Simulation summary

As₄Se₄IBr₃ (Cm) by MACE-MPA-0+D3(BJ) (machine-learned potential) → B_0 23 GPa
SrMgO₂ (P3₁21) by SevenNet-0 (machine-learned potential) → B_0 83 GPa
CaScZn4 (Pmmm) by PET-MAD-S 1.6 (machine-learned potential) → B_0 60 GPa
CsGeSeS₂ (P1) by PBEsol → B_0 11 GPa
Sn₃PtO₈ (Immm) by r²SCAN → B_0 219 GPa
LuInP₂O₈ (I-4m2) by LDA → B_0 172 GPa
GaAl₃As₃Bi (Pmm2) by PET-MAD-S 1.6 (machine-learned potential) → B_0 61 GPa
Rb₂TlInBr₄ (P2/m) by PBEsol → B_0 17 GPa
LiNiTe₂ (R-3m) by SevenNet-l3i5 (machine-learned potential) → B_0 40 GPa
PdS (P42/mmc) by PET-OMAD-S (machine-learned potential) → B_0 105 GPa
BaGeF (R-3m) by PBEsol → B_0 54 GPa
LuInSe₂ (R-3m) by PET-OMat-S (machine-learned potential) → B_0 39 GPa